Simulation summary

At the hybrid DFT (HSE06) level, SrMg4 (Fmmm) shows a calculated band gap of 0.00 eV.